crystal, space group, system, theory, result
Br4Cd2I4PbSn, #2, "(100)-plane biaxial strain: +2.25%, cell clamped out of plane", HSE, calculated min. direct gap 3.230 eV; m_h* (harmonic average over directions) 1.182 m0
CaCs2Mn2Te4, #12, under biaxial strain of +2.4% in the (010) plane, HSE, calculated min. direct gap 2.776 eV; maximum atom-resolved spin moment 4.443 μ_B
B4CaO7, #63, under biaxial strain of +3.6% in the (001) plane, GGA-PBEsol, calculated min. direct gap 6.523 eV
Al4As4TeZn, #160, using the ZnAl4As4Se cell parameters, SG4, calculated min. direct gap 1.475 eV